First-principles data

formula, symmetry, system, functional, remark, surface energy [J/m²], measured
LaRu (11-20) surface, "P6_3/mmc, No. 194", 7.3 Å thick layer, PBEsol, -, 1.23, -
Pb3CdTe4 (11-20) surface, "R-3m, No. 166", 9.0 Å thick layer, r²SCAN, -, 0.21, -
zinc-blende aluminium arsenide (110) surface, -, 16.1 Å thick layer, PBEsol, -, 0.81, -
Ta4FeCo (100) surface, "I422, No. 97", 6.0 Å thick layer, r²SCAN, -, 3.13, -
Ta2MoCo9 (0001) surface, "P-3m1, No. 164", 18.6 Å thick layer, r2SCAN+rVV10, -, 3.35, -
NbO-type tungsten mononitride (110) surface, -, 12.5 Å thick layer, rMS-RPBEl, doubtful: it includes the strain energy of another functional's geometry, 3.41, -
Ag2Al (001) surface, "P4/nmm, No. 129", 12.0 Å thick layer, AM05, doubtful: it includes the strain energy of another functional's geometry, 1.42, -
PtCu2 (10-10) surface, "P-3m1, No. 164", 11.6 Å thick layer, PBEsol, -, 1.99, -
La2PdNiCu, P21/m, "(010) surface, 14.5 Å film", PET-OMat-S (machine-learned potential), -, 0.94, -
Al, R-3m, "(10-11) surface, 12.2 Å film", LDA, -, 0.94, "Al (fcc, Fm-3m): mean surface energy = 1.1 J/m²"
YGaN2 (11-20) surface, "P3m1, No. 156", 3.5 Å thick layer, rSCAN, doubtful: it includes the strain energy of another functional's geometry, 0.93, -
CsPrS2 (11-20) surface, "R-3m, No. 166", 8.4 Å thick layer, PBEsol+SOC, "doubtful: differences from other cells or methods may come from unequal k-meshes, smearings or other settings", 0.55, -